First-principles data

Compound  System  Method  Remark  net spin magnetization summed over all Hf sites [electrons]  net spin magnetization summed over all N sites [electrons]  net spin magnetization summed over all Nb sites [electrons]  net spin magnetization summed over all O sites [electrons]
monoclinic HfO2  N(i)–Nb(Hf) pair, charge state -1, total spin 1/2, approximate point group C1  PBEsol on HSE06 geometries  this charge is never the stable one  0.07  0.03  0.71  0.19